Calculated properties

MgBr2 in P-3m1 (at 300 kelvin) was studied in r2SCAN+rVV10, where its frequency below which heat is carried in 100 nm grains (50%) equals 64 cm-1 and its frequency below which heat is carried in 100 nm grains (90%) equals 119 cm-1.
Mn2HfSe6 in C2/m was studied in r2SCAN+rVV10, where its rms displacement along one axis at 298 K (Mn) equals 0.095 Å, its rms displacement along one axis at 298 K (Hf) equals 0.103 Å and its rms displacement along one axis at 298 K (Se) equals 0.098 Å.